Calculated properties

According to GGA-PBEsol, Y<sub>2</sub>IrPd<sub>3</sub> in R-3m, no. 166 has a density of states within about 0.2 eV of the Fermi level of 0.759 states/eV per atom.